Simulation summary

CuPt-ordered InGaP2 (R3m), -0.75% biaxial strain in the (0001) plane; HSE06@PBE; calculated band gap: 1.3 eV; vs experiment: unstrained Ga0.5In0.5P (CuPt-ordered, R3m): band gap 1.85 eV (298 K, ordered alloy, smallest gap observed)
PtCoGeSi (Pm), (100) in-plane biaxial strain of +3%; DFT-PBEsol; volume: 14 Å³/atom
InSc3SeTe5, two-dimensional crystal; DFT-PBEsol (remark: doubtful); work function: 4.8 eV
ordered Na0.25Li1.75O (Cm); DFT-PBEsol (remark: doubtful); hole mass (harmonic mean over directions): 3.128 m_e